Simulation summary

amorphous ZrO2 on amorphous Al2O3, O vacancy (charge +1; spin moment 1 μB; 1.8 Å into the amorphous ZrO2 from the interface; nearest its centre are O at 2.0 Å, Zr at 2.2 Å and O at 2.3 Å) in a stack; PBEsol on HSE06 geometries (remark: atoms' shifts narrowly missed their lab check; one small model of the interface); defect-induced O 1s BE shift in the initial-state approximation (one atom, 2.0 Å from the defect center): 0.47 eV; defect-induced Zr 3d BE shift in the initial-state approximation (one atom, 2.2 Å from the defect center): -0.09 eV; defect-induced O 1s core-level binding energy shift (initial-state approximation, single atom at 2.3 Å from the defect centre, lower-valued of 2 groups there): 0.46 eV; defect-induced ΔE_B(O 1s) (initial state, one atom 2.3 Å from the defect center, higher of 2 distinct values there): 0.52 eV; defect-induced Zr 3d BE shift in the initial-state approximation (one atom, 2.3 Å from the defect center): 0.25 eV; defect-induced O 1s BE shift in the initial-state approximation (one atom, 2.4 Å from the defect center): 0.66 eV
m-HfO2(001) on a-SiO2, O vacancy (charge +2; 2.0 Å into the amorphous SiO2 from the interface; nearest its centre are O at 1.9 Å, O at 2.5 Å and Si at 2.6 Å) in a stack; PBEsol on HSE06 geometries (remark: atoms' shifts narrowly missed their lab check; one small model of the interface; atoms move off their sites); defect-induced O 1s BE shift in the initial-state approximation (one atom, 3.5 Å from the defect center): 0.88 eV; defect-induced Si 2p core-level binding energy shift (initial-state approximation, single atom at 3.6 Å from the defect centre, lower-valued of 2 groups there): 0.48 eV; defect-induced ΔE_B(Si 2p) (initial state, one atom 3.6 Å from the defect center, higher of 2 distinct values there): 0.72 eV; defect-induced O 1s BE shift in the initial-state approximation (one atom, 4.0 Å from the defect center): 0.57 eV; defect-induced O 1s BE shift in the initial-state approximation (one atom, 4.2 Å from the defect center): 0.45 eV
film of HfO2 on SiO2-covered Si(001), O vacancy (charge 0; 0.1 Å into the amorphous SiO2 from the SiO2/HfO2 interface nearest the channel's upper face; nearest its centre are Si at 1.2 Å, Hf at 1.9 Å and O at 2.3 Å) in a stack; PBEsol on HSE06 geometries (remark: atoms' shifts narrowly missed their lab check; one small model of the interface); defect-induced ΔE_B(O 1s) (initial state, one atom 3.7 Å from the defect center, higher of 2 distinct values there): 0.18 eV; defect-induced Si 2p BE shift in the initial-state approximation (one atom, 3.8 Å from the defect center): -0.08 eV; defect-induced Si 2p BE shift in the initial-state approximation (one atom, 3.9 Å from the defect center): 0.00 eV; defect-induced Hf 4f BE shift in the initial-state approximation (one atom, 3.9 Å from the defect center): 0.02 eV